r2SCAN with semicore states gives an O atom (bonded to 1 In and 2 Ga at 1.83 to 2.27 Å) in low-density a-InGaZnO4 model with ρ = 4.75 g·cm⁻³ (undefected host, quenched structure no. 3) (remark: such values missed their lab check; a learned potential made the glass) a nuclear quadrupole coupling constant C_Q of ¹⁷O of 5.01 MHz.